Computed values

β-molybdenum(IV) telluride, two-dimensional crystal, 1 layer by PBE+D2 => calculated energy gap 0.00 eV [measured: MoTe2 (1T', P21/m): optical gap 0.06 eV (monolayer, mechanically exfoliated, approximate, FTIR absorption)]
Ta3Nb3HgSn in R3 by LAK => calculated energy gap 0.00 eV